Simulation summary

aqueous-phase oxidation of Ge(SiH<sub>3</sub>)(OH)<sub>2</sub>-SiH<sub>3</sub> (a cluster representing SiGe) at the Ge-Si bond by the HO<sub>2</sub>⁻ ion, with 6 extra water molecules treated explicitly, 1 mol L⁻¹ etchant, oxidation via a multistep mechanism
functional: r²SCAN-D4/SMD//B3LYP-D4
remark: this method missed its lab check; the change with temperature is unreliable; ωB97M-V's barriers for Ge and SiGe are far above those from measured etch rates
log10 of the Eyring rate per bond in s⁻¹ (80 °C, 1 mol/L of etchant): 8.9

Si–H cleavage reaction of SiH<sub>2</sub>F-H with OH⁻ in water, associative attack at 1 molar etchant, with 3 more water molecules included explicitly
functional: ωB97M-V/C-PCM//B3LYP-D4
remark: this method missed its lab check; the change with temperature is unreliable
log10 of the Eyring rate per bond in s⁻¹ (80 °C, 1 mol/L of etchant): 4.1

the aqueous cleavage of the Si-N bond of SiF3-N(SiH3)2 (a cluster model of silicon nitride) by F⁻, 3 further explicit waters, etchant at 1 mol/L, associative path
functional: ωB97M-V/C-PCM//B3LYP-D4
remark: this method missed its lab check; the change with temperature is unreliable; ωB97M-V's Si-N barriers are far below those from measured etch rates
log10 of the Eyring rate per bond in s⁻¹ (80 °C, 1 mol/L of etchant): 3.5

the aqueous oxidation of the Si-H bond of Si(GeH3)2(OH)-H (a cluster model of SiGe) by H2O2, 3 further explicit waters, etchant at 1 mol/L, multistep oxidation
functional: PBE0-D3(BJ)/SMD//B3LYP-D4
remark: this method missed its lab check; the change with temperature is unreliable
log10 of the Eyring rate per bond in s⁻¹ (80 °C, 1 mol/L of etchant): -4.0

hydrolysis of the Si–H bond of Si(OH)F<sub>2</sub>-H in water, 3 additional explicit water molecules, pure water, associative mechanism
functional: LC-ωPBE-D3(BJ)/SMD//B3LYP-D4
remark: this method missed its lab check; the change with temperature is unreliable
log10 of the Eyring rate per bond in s⁻¹ (80 °C, in pure water): 0.5
log10 of the Eyring rate per bond in s⁻¹ (160 °C, in pure water): 1.4

Si–Cl bond cleavage by F⁻ in Si(SiH<sub>3</sub>)<sub>3</sub>–Cl (a cluster model of halogen-etched silicon) in aqueous solution, associative attack at 1 molar etchant, with 6 more water molecules included explicitly
functional: LC-ωPBE-D3(BJ)/SMD//B3LYP-D4
remark: this method missed its lab check; the change with temperature is unreliable; rough, as its top isn't a saddle
log10 of the Eyring rate per bond in s⁻¹ (80 °C, 1 mol/L of etchant): 5.3

the aqueous oxidation of the Si-Ge bond of SiHF2-GeH3 (a cluster model of SiGe) by H2O2, 3 further explicit waters, etchant at 1 mol/L, multistep oxidation
functional: LC-ωPBE-D3(BJ)/SMD//B3LYP-D4
remark: this method missed its lab check; the change with temperature is unreliable; ωB97M-V's barriers for Ge and SiGe are far above those from measured etch rates
log10 of the Eyring rate per bond in s⁻¹ (80 °C, 1 mol/L of etchant): -0.3

Si-Ge bond oxidation by H<sub>2</sub>O<sub>2</sub>(aq) (SiGe under native oxide, cluster model Si(OSiH<sub>3</sub>)<sub>3</sub>-GeH<sub>3</sub>), with 3 extra water molecules treated explicitly, 1 mol L⁻¹ etchant, oxidation via a multistep mechanism
functional: r²SCAN-D4/SMD//B3LYP-D4
remark: this method missed its lab check; the change with temperature is unreliable; ωB97M-V's barriers for Ge and SiGe are far above those from measured etch rates
log10 of the Eyring rate per bond in s⁻¹ (80 °C, 1 mol/L of etchant): -1.8